[r²SCAN on r²SCAN+rVV10 geometries] amorphous SiBCN with 8% H (modelled as Si28B24N54C8H10), reaction B-C + CH3OH → B-OCH3 + H-C of one molecule with one B-C bond, mean over 3 typical bonds (remark: barely checked against measurements; the glass is a bond-switching model; this glass's gap and easiest reactions may be those of defects; probably about 0.2 eV too low, to judge by coupled cluster on molecules; many such bonds gave no path): E(TS) − E(free molecule) − E(empty glass) = 2.26 eV
[PBE0-D3(BJ) on r²SCAN+rVV10 geometries] hydrogenated amorphous silicon carbide (SiC:H) with 42% H (modelled as Si40C44H60), reaction Si-H + H2S → Si-SH + H2 of one molecule with one Si-H bond, at one 1.48 Å bond picked as typical, with the attacked Si bonded to 1 H, 1 C and 2 Si, and the leaving H to 1 Si (remark: barely checked against measurements; the glass is a bond-switching model; probably about 0.2 eV too low, to judge by coupled cluster on molecules): E(TS) − E(free molecule) − E(empty glass) = 2.44 eV, barrier height from the molecule's lowest-energy configuration adjacent to the bond = 2.54 eV
[HSE06-D3(BJ)//r²SCAN+rVV10 with a ωB97M-V cluster correction] β-Si3N4(0001) with 6.0 F and 6.0 NH per nm², etch step (*N)SiF3 + Cl(g) → *N• + SiClF3(g) (Cl• breaking the last Si-N back bond, from the Si side; once the site has reacted with 2 HF), 1.50 nm² cell (remark: r2SCAN+rVV10 missed its lab check on barriers; semilocal DFT tends to lower or remove radicals' barriers; without the halogen atom's spin-orbit coupling): apparent activation barrier relative to the separated reactants = 0.43 eV
[PBE0-D3(BJ) on r²SCAN+rVV10 geometries] densified amorphous SiO2, reaction Si-O + HCl → Si-Cl + H-O of one molecule with one Si-O bond, at one 1.65 Å bond picked for a low transition state, with the attacked Si bonded to 4 O, and the leaving O to 2 Si at an angle of 116° to the bond (remark: barely checked against measurements; the glass is a bond-switching model; probably about 0.2 eV too low, to judge by coupled cluster on molecules): E(TS) − E(free molecule) − E(empty glass) = 0.76 eV, barrier height from the molecule's lowest-energy configuration adjacent to the bond = 1.15 eV
[r²SCAN+rVV10] Si₄O₅N₂ with an amorphous structure, reaction Si-O + HBr → Si-Br + H-O of one molecule with one Si-O bond, a single 1.62 Å bond, picked for its low TS energy, between the attacked Si (bound to 2 O, 2 N) and the leaving O (bound to 2 Si, bond angle 132°) (remark: barely checked against measurements; a learned potential made the glass; probably about 0.2 eV too low, to judge by coupled cluster on molecules; the attacked bond doesn't fully break): E(TS) − E(free molecule) − E(empty glass) = 0.52 eV, barrier height from the molecule's lowest-energy configuration adjacent to the bond = 0.92 eV
[r²SCAN on r²SCAN+rVV10 geometries] ZnSnO₃ with an amorphous structure, reaction Zn-O + H2O → Zn-OH + H-O of one molecule with one Zn-O bond, for cleavage of one typical Zn–O bond of length 2.06 Å, Zn center bound to 5 O, departing O bound to 2 Sn and 2 Zn, angles at O of 104°, 109° and 110° to the bond (remark: barely checked against measurements; a learned potential made the glass; other bonds change too; probably about 0.2 eV too low, to judge by coupled cluster on molecules; the search is unsure in glasses with a metal; the highest of 2 saddles; the H passes by way of another atom; the energy may include a settling of the glass; a higher saddle may lie on the way): E(TS) − E(free molecule) − E(empty glass) = 1.53 eV
[rev-vdW-DF2 on r²SCAN+rVV10 geometries] amorphous SiOₓ with x = 1.75 (modelled as Si40O70), reaction Si-Si + NH3 → Si-NH2 + H-Si of one molecule with one Si-Si bond, at one 2.37 Å bond picked for a low transition state, with the attacked Si bonded to 3 O and 1 Si, and the leaving Si to 3 O and 1 Si at angles of 107°, 110° and 112° to the bond (remark: barely checked against measurements; the glass is a bond-switching model; probably about 0.2 eV too low, to judge by coupled cluster on molecules): E(TS) − E(free molecule) − E(empty glass) = 1.29 eV, barrier height from the molecule's lowest-energy configuration adjacent to the bond = 1.90 eV
[rev-vdW-DF2 on r²SCAN+rVV10 geometries] Nb₂O₅ with an amorphous structure, reaction Nb-O + HBr → Nb-Br + H-O of one molecule with one Nb-O bond, one representative site, d(Nb–O) = 1.94 Å, ∠Nb–O–Nb = 166°, attacked Nb bound to 7 O, leaving O to 2 Nb (remark: barely checked against measurements; a learned potential made the glass; probably about 0.2 eV too low, to judge by coupled cluster on molecules; the search is unsure in glasses with a metal; the attacked bond doesn't fully break): E(TS) − E(free molecule) − E(empty glass) = 1.11 eV, barrier height from the molecule's lowest-energy configuration adjacent to the bond = 0.19 eV
[PBE0-D3(BJ) on r²SCAN+rVV10 geometries] amorphous organosilicate dielectric (SiCOH) with a CH₂ bridge fraction of 0.25 (model composition Si₃₂C₁₆O₄₈H₃₂), reaction Si-C + H2S → Si-SH + H-C of one molecule with one Si-C bond, 3-bond average, typical sites (remark: barely checked against measurements; the glass is a bond-switching model; probably about 0.2 eV too low, to judge by coupled cluster on molecules): E(TS) − E(free molecule) − E(empty glass) = 2.45 eV, barrier height from the molecule's lowest-energy configuration adjacent to the bond = 3.00 eV
[PBE0-D3(BJ) on r²SCAN+rVV10 geometries] GeSe with an amorphous structure, reaction Ge-Ge + HCl → Ge-Cl + H-Ge of one molecule with one Ge-Ge bond, at a single 2.58 Å bond chosen to give a low transition state, with the attacked Ge bonded to 3 Se and 1 Ge and the departing Ge bonded to 1 Se and 2 Ge at 93° and 97° to the bond (remark: barely checked against measurements; a learned potential made the glass; probably about 0.2 eV too low, to judge by coupled cluster on molecules; the attacked bond doesn't fully break): E(TS) − E(free molecule) − E(empty glass) = 0.93 eV, barrier height from the molecule's lowest-energy configuration adjacent to the bond = 0.64 eV
[rev-vdW-DF2 on r²SCAN+rVV10 geometries] GeSe₂ with an amorphous structure, reaction Ge-Se + H2S → Ge-SH + H-Se of one molecule with one Ge-Se bond, 3-bond average, typical sites (remark: barely checked against measurements; a learned potential made the glass; probably about 0.2 eV too low, to judge by coupled cluster on molecules; at some sites it includes a lasting rearrangement of the glass): E(TS) − E(free molecule) − E(empty glass) = 1.03 eV
[r²SCAN on r²SCAN+rVV10 geometries] ZrSiO₄ with an amorphous structure, reaction Si-O + H2 → Si-H + H-O of one molecule with one Si-O bond, min. found across such bonds (remark: barely checked against measurements; a learned potential made the glass; probably about 0.2 eV too low, to judge by coupled cluster on molecules; the search is unsure in glasses with a metal; the attacked bond doesn't fully break): E(TS) − E(free molecule) − E(empty glass) = 1.46 eV
[r²SCAN+rVV10] amorphous SiOCN with 11% H (modelled as Si40O40N18C10H14), reaction Si-N + HBr → Si-Br + H-N of one molecule with one Si-N bond, at one 1.78 Å bond picked as typical, with the attacked Si bonded to 1 O, 2 N and 1 C, and the leaving N to 3 Si at angles of 109° and 126° to the bond (remark: barely checked against measurements; the glass is a bond-switching model; probably about 0.2 eV too low, to judge by coupled cluster on molecules; the attacked bond doesn't fully break): E(TS) − E(free molecule) − E(empty glass) = 1.36 eV, barrier height from the molecule's lowest-energy configuration adjacent to the bond = 1.95 eV
[r²SCAN+rVV10] Al₂SiO₅ with an amorphous structure, reaction Si-O + HCl → Si-Cl + H-O of one molecule with one Si-O bond, one representative site, d(Si–O) = 1.61 Å, ∠Si–O–Si = 144°, attacked Si bound to 4 O, leaving O to 2 Si (remark: barely checked against measurements; a learned potential made the glass; other bonds change too; probably about 0.2 eV too low, to judge by coupled cluster on molecules; the search is unsure in glasses with a metal; includes a lasting rearrangement of the glass): E(TS) − E(free molecule) − E(empty glass) = 2.39 eV
[r²SCAN+rVV10] SiOₓ glass (x = 1.5, simulated as Si₄₄O₆₆), reaction Si-O + NH3 → Si-NH2 + H-O of one molecule with one Si-O bond, for a single 1.64 Å bond selected for its low transition-state energy, attacked Si coordinated by 3 O and 1 Si, leaving O by 2 Si, Si–O–Si angle 141° (remark: barely checked against measurements; the glass is a bond-switching model; probably about 0.2 eV too low, to judge by coupled cluster on molecules): E(TS) − E(free molecule) − E(empty glass) = 0.53 eV, barrier height from the molecule's lowest-energy configuration adjacent to the bond = 1.04 eV
[r²SCAN+rVV10] phosphosilicate glass with one P to eight Si (modelled as Si32P4O74), reaction P-O + HBr → P-Br + H-O of one molecule with one P-O bond, at one 1.54 Å bond picked as typical, with the attacked P bonded to 4 O, and the leaving O to 1 P and 1 Si at an angle of 157° to the bond (remark: barely checked against measurements; the glass is a bond-switching model; probably about 0.2 eV too low, to judge by coupled cluster on molecules): E(TS) − E(free molecule) − E(empty glass) = 2.06 eV, barrier height from the molecule's lowest-energy configuration adjacent to the bond = 2.49 eV
[r²SCAN on r²SCAN+rVV10 geometries] amorphous silicon oxycarbide with 9% C and no H (modelled as Si42C10O64), reaction Si-O + HBr → Si-Br + H-O of one molecule with one Si-O bond, lowest found in a search over such bonds (remark: barely checked against measurements; the glass is a bond-switching model; probably about 0.2 eV too low, to judge by coupled cluster on molecules): E(TS) − E(free molecule) − E(empty glass) = 0.26 eV
[PBE0-D3(BJ) on r²SCAN+rVV10 geometries] amorphous CaMgSi2O6, reaction Ca-O + HF → Ca-F + H-O of one molecule with one Ca-O bond, at one 2.43 Å bond picked as typical, with the attacked Ca bonded to 7 O, and the leaving O to 1 Si and 3 Ca at angles of 105°, 110° and 117° to the bond (remark: barely checked against measurements; a learned potential made the glass; other bonds change too; probably about 0.2 eV too low, to judge by coupled cluster on molecules; the search is unsure in glasses with a metal): E(TS) − E(free molecule) − E(empty glass) = 0.27 eV, barrier height from the molecule's lowest-energy configuration adjacent to the bond = 0.85 eV
[r²SCAN on r²SCAN+rVV10 geometries] SnO₂ with an amorphous structure, reaction Sn-O + H2O → Sn-OH + H-O of one molecule with one Sn-O bond, single typical site: bond length 2.22 Å, Sn under attack with 7 O neighbors, departing O with 3 Sn neighbors and angles to the bond of 113° and 139° (remark: barely checked against measurements; a learned potential made the glass; probably about 0.2 eV too low, to judge by coupled cluster on molecules; the search is unsure in glasses with a metal; the attacked bond doesn't fully break): E(TS) − E(free molecule) − E(empty glass) = 2.25 eV
[r²SCAN on r²SCAN+rVV10 geometries] amorphous SiO2 with one OH group to six Si (modelled as Si36O75H6), reaction Si-O + CH3OH → Si-OCH3 + H-O of one molecule with one Si-O bond, lowest found in a search over such bonds (remark: barely checked against measurements; the glass is a bond-switching model; probably about 0.2 eV too low, to judge by coupled cluster on molecules): E(TS) − E(free molecule) − E(empty glass) = 0.45 eV
[rev-vdW-DF2 on r²SCAN+rVV10 geometries] Zr₂Al₂O₇ with an amorphous structure, reaction Al-O + H2 → Al-H + H-O of one molecule with one Al-O bond, one representative 2.08 Å bond forming angles of 91°, 94° and 109° at O, with 5 O ligands on the attacked Al and 2 Al and 2 Zr on the leaving O (remark: barely checked against measurements; a learned potential made the glass; other bonds change too; probably about 0.2 eV too low, to judge by coupled cluster on molecules; the search is unsure in glasses with a metal; a higher saddle may lie on the way): E(TS) − E(free molecule) − E(empty glass) = 2.13 eV, barrier height from the molecule's lowest-energy configuration adjacent to the bond = 0.97 eV
[rev-vdW-DF2 on r²SCAN+rVV10 geometries] porous methylated silica glass (SiCOH) containing two CH3 groups per three Si (modeled by Si₂₇C₁₈O₄₅H₅₄), reaction Si-CH3 + CH3OH → Si-OCH3 + CH4 of one molecule with one Si-CH3 bond, one representative site, d(Si–C) = 1.84 Å, attacked Si bound to 3 O + 1 C, leaving C to 3 H + 1 Si, ∠Si–C–X = 111°, 111°, 111° (remark: barely checked against measurements; the glass is a bond-switching model; probably about 0.2 eV too low, to judge by coupled cluster on molecules): E(TS) − E(free molecule) − E(empty glass) = 1.65 eV, barrier height from the molecule's lowest-energy configuration adjacent to the bond = 2.09 eV
[r²SCAN on r²SCAN+rVV10 geometries] TiO₂ with an amorphous structure, reaction Ti-O + CH3OH → Ti-OCH3 + H-O of one molecule with one Ti-O bond, single typical site: bond length 1.97 Å, Ti under attack with 6 O neighbors, departing O with 3 Ti neighbors and angles to the bond of 102° and 145° (remark: barely checked against measurements; a learned potential made the glass; other bonds change too; probably about 0.2 eV too low, to judge by coupled cluster on molecules; the search is unsure in glasses with a metal; the attacked bond doesn't fully break): E(TS) − E(free molecule) − E(empty glass) = 3.84 eV
[PBE0-D3(BJ) on r²SCAN+rVV10 geometries] BPSG (Si₂₈B₆P₄O₇₅ model, Si:B:P = 14:3:2), reaction P=O + HCl → P(Cl)-OH of one molecule with one P=O bond, representative site with d(P=O) = 1.45 Å, nearest-neighbour O at 1.45, 1.57, 1.57 and 1.58 Å from the attacked P, =O atom bound to 1 P (remark: barely checked against measurements; the glass is a bond-switching model; probably about 0.2 eV too low, to judge by coupled cluster on molecules): E(TS) − E(free molecule) − E(empty glass) = 0.94 eV, barrier height from the molecule's lowest-energy configuration adjacent to the bond = 1.49 eV
[RPBE//r²SCAN+rVV10] surface-fluorinated bixbyite In₂O₃(111) (F coverage: 3.4 atoms/nm²), ligand transfer F* + AlCl(CH3)2 → Cl* + AlF(CH3)2, which hands Cl to a top In atom (originally bonded to 3 O and 3 F), 1.78 nm² supercell (remark: r2SCAN+rVV10 missed its lab check on barriers; a higher saddle may lie on the way; a lower path may exist; the saddle may be that of another motion): apparent activation barrier relative to the separated reactants = 0.12 eV, barrier for the reverse step, starting from the adsorbed products = 1.38 eV
[r²SCAN on r²SCAN+rVV10 geometries] borosilicate glass with four B to 15 Si (modelled as Si30B8O72), reaction Si-O + NH3 → Si-NH2 + H-O of one molecule with one Si-O bond, at one 1.63 Å bond picked for a low transition state and for a low product, with the attacked Si bonded to 4 O, and the leaving O to 1 B and 1 Si at an angle of 137° to the bond (remark: barely checked against measurements; the glass is a bond-switching model; probably about 0.2 eV too low, to judge by coupled cluster on molecules): E(TS) − E(free molecule) − E(empty glass) = 0.53 eV, barrier height from the molecule's lowest-energy configuration adjacent to the bond = 0.57 eV
[r²SCAN+rVV10] HfSiO₄ with an amorphous structure, reaction Si-O + H2S → Si-SH + H-O of one molecule with one Si-O bond, min. found across such bonds (remark: barely checked against measurements; a learned potential made the glass; probably about 0.2 eV too low, to judge by coupled cluster on molecules; the search is unsure in glasses with a metal; the molecule may have easier ways to react; the attacked bond doesn't fully break; a higher saddle may lie on the way): E(TS) − E(free molecule) − E(empty glass) = 0.08 eV
[r²SCAN+rVV10] fluorine-doped silicate glass (SiOF) with 7 at% F (Si₃₆F₈O₆₈ supercell), reaction Si-F + H2S → Si-SH + HF of one molecule with one Si-F bond, one 1.58 Å bond taken as typical, bond lengths at the attacked Si: 1.58 Å to F and 1.60, 1.62, 1.62 Å to O, outgoing F attached to 1 Si (remark: barely checked against measurements; the glass is a bond-switching model; probably about 0.2 eV too low, to judge by coupled cluster on molecules): E(TS) − E(free molecule) − E(empty glass) = 1.77 eV, barrier height from the molecule's lowest-energy configuration adjacent to the bond = 2.22 eV
[r²SCAN on r²SCAN+rVV10 geometries] methyl-terminated OSG (SiCOH) with Me/Si ≈ 0.33 (Si₃₀C₁₀O₅₅H₃₀ cell), reaction Si-CH3 + HBr → Si-Br + CH4 of one molecule with one Si-CH3 bond, one representative site, d(Si–C) = 1.83 Å, attacked Si bound to 3 O + 1 C, leaving C to 3 H + 1 Si, ∠Si–C–X = 109°, 111°, 112° (remark: barely checked against measurements; the glass is a bond-switching model; probably about 0.2 eV too low, to judge by coupled cluster on molecules): E(TS) − E(free molecule) − E(empty glass) = 1.98 eV, barrier height from the molecule's lowest-energy configuration adjacent to the bond = 1.96 eV
[rev-vdW-DF2//r²SCAN+rVV10] amorphous Si₂N₂O with 1.7 × 10¹⁴ NH₂/cm², 3.4 × 10¹⁴ OH/cm² and 3.4 × 10¹⁴ NH/cm², etch step (*N)(*O)2Si(NH2) + HCl(g) → (*N)(*O)SiCl(NH2) + *OH (HCl breaking the Si-O back bond), Si site, starting coordination 2 O (1.63, 1.64 Å) + 2 N (1.71, 1.72 Å), rupture of the 1.63 Å bond, lateral cell area 1.18 nm² (remark: r2SCAN+rVV10 missed its lab check on barriers; a higher saddle may lie on the way; its edge-sharing tetrahedra may be unusually reactive; one patch of a glass that a learned potential made; one site of one small amorphous model; the saddle covers only a later part of the step; the surface is metastable, as it has a lower form): transition state energy ETS referenced to the free reactants = 0.40 eV
[rev-vdW-DF2 on r²SCAN+rVV10 geometries] La₂Si₂O₇ with an amorphous structure, reaction Si-O + H2 → Si-H + H-O of one molecule with one Si-O bond, attack at Si 4-fold coordinated by O, leaving O linked to 1 Si and 2 La at 96° and 108° to the reacting bond, one 1.64 Å bond chosen for low product energy (remark: barely checked against measurements; a learned potential made the glass; other bonds change too; probably about 0.2 eV too low, to judge by coupled cluster on molecules; the search is unsure in glasses with a metal; the highest of 3 saddles; a higher saddle may lie on the way): E(TS) − E(free molecule) − E(empty glass) = 1.47 eV
[PBE0-D3(BJ) on r²SCAN+rVV10 geometries] amorphous LaAlO3, reaction La-O + H2 → La-H + H-O of one molecule with one La-O bond, at one 2.64 Å bond picked as typical, with the attacked La bonded to 7 O, and the leaving O to 2 Al and 1 La at angles of 92° and 113° to the bond (remark: barely checked against measurements; a learned potential made the glass; other bonds change too; probably about 0.2 eV too low, to judge by coupled cluster on molecules; the search is unsure in glasses with a metal; the attacked bond doesn't fully break): E(TS) − E(free molecule) − E(empty glass) = 1.81 eV, barrier height from the molecule's lowest-energy configuration adjacent to the bond = 1.70 eV